Simulation summary

According to r²SCAN, ε-ZrH2 (space group I4/mmm) has an E_f of -0.64 eV per atom. In the lab, it shows a formation enthalpy of -40.5 kcal/mol (298 K, decomposition pressures).
According to r2SCAN+rVV10, KCu2S2 (space group I4/mmm) has an E_f of -0.70 eV per atom.
At the HSE06+D3 level, HgI₂ (space group Pnma) shows an E_f of -0.34 eV per atom. Measurements on HgI2 (coccinite, P42/nmc) find a formation enthalpy of -25.2 kcal/mol, or -0.364 eV/atom (red form).
At the r²SCAN level, Sr₂Mg₃Al (space group P6₃/mmc) shows an E_f of -0.15 eV per atom.
According to r²SCAN, CsAsO₃ (space group Pma2) has an E_f of -1.63 eV per atom.
According to GGA-PBE, KBeAs (space group P6₃/mmc) has an E_f of -0.40 eV per atom.
At the r2SCAN+rVV10 level, ZrNI (space group R-3m) shows an E_f of -1.65 eV per atom.
At the r2SCAN+rVV10 level, RbZn₄As₃ (space group R3̄m) shows an E_f of -0.36 eV per atom.
According to GGA-PBE, BaGa₂Ge₂ (space group I4/mmm) has an E_f of -0.39 eV per atom.
According to r2SCAN+rVV10, K₂HgTe₂ (space group I4/mmm) has an E_f of -0.82 eV per atom.
According to r²SCAN, CaTi₃S₆ (space group P3̄1m) has an E_f of -1.76 eV per atom.
At the r²SCAN level, CuGa3P2S2 (space group Pmn21) shows an E_f of -0.57 eV per atom.
At the r²SCAN level, half-Heusler ScPdSb shows an E_f of -1.14 eV per atom.
According to HSE, CuInSi₂As₄ (space group P4̄2m) has an E_f of -0.12 eV per atom.
According to r²SCAN, LiRhH2 (space group R-3m) has an E_f of -0.32 eV per atom.
According to HSE, MgIn₂Se₄ (space group R3̄m) has an E_f of -0.89 eV per atom.